lead(II) telluride (P63/mmc, no. 194), -1% uniaxial strain along [0001]; SCAN; strain-induced change in total energy 0.603 meV per atom; uniaxial stress σ (positive in tension) -0.520 GPa
KSeO4 (P-1, no. 2), +0.75% uniaxial strain along [100]; PET-MAD-S 1.6 (machine-learned potential); strain-induced change in total energy 0.050 meV per atom; uniaxial stress σ (positive in tension) 0.126 GPa
UNi4Al (F-43m), +2% biaxial strain in the (001) plane; BEEF-vdW; strain-induced change in total energy 6.245 meV per atom; average in-plane stress (tensile positive) 3.550 GPa
TaNb2VN4 (Pmm2), +3% biaxial strain in the (001) plane; PET-OMAD-S+D3(BJ) (machine-learned potential); strain-induced change in total energy 37.76 meV per atom; average in-plane stress (tensile positive) 19.67 GPa